According to r2SCAN molecular dynamics, the recoil ejection of TiCl from the surface of initially bare TiN(100), then modified (added Cl: 5.6 per nm²) (kick along the outward normal to the group TiCl as a whole, which has 5 Ti-N bonds to the surface and whose Ti lies 2.25 Å below the highest atom, 0.71 nm² cell at 0 K, one trajectory after a recoil of 8.294 eV) has a TiCl displacement along the outward normal at t = 13.46 fs of 0.580 Å, a TiCl displacement along the outward normal at t = 24.62 fs of 1.01 Å, a TiCl displacement along the outward normal at t = 39.5 fs of 1.50 Å, a TiCl displacement along the outward normal at t = 59.07 fs of 2.00 Å, a TiCl displacement along the outward normal at t = 87.14 fs of 2.55 Å and a TiCl displacement along the outward normal at t = 118.01 fs of 3.02 Å.